Computed values

We ran HSE06+D3 on Bi2BrISe2 (Pm) and found that its lowest ω_opt(Γ) (< 0 if imaginary) is 38.93 cm^-1.